* the Σ27 (115)[1-10] symmetric tilt grain boundary in rock-salt MgO: r²SCAN (remark: from thin grains and few k-points, so it can be tenths of an eV off; the two grains' band edges are offset, which narrows the gap) highest occupied level relative to the bulk valence band maximum 0.02 eV, lowest empty level relative to the bulk conduction band minimum -1.64 eV
* Σ75 (7-51)[11-2] symmetric tilt grain boundary in diamond-cubic Si: r²SCAN (remark: from thin grains and few k-points, so it can be tenths of an eV off) highest occupied level relative to the bulk valence band maximum -0.07 eV, lowest empty level relative to the bulk conduction band minimum 0.16 eV
* (-301) TB in monoclinic HfO2: GGA-PBEsol (remark: from thin grains and few k-points, so it can be tenths of an eV off; the two grains' band edges are offset, which narrows the gap; a lower structure may exist) highest occupied level relative to the bulk valence band maximum 0.21 eV, lowest empty level relative to the bulk conduction band minimum 0.11 eV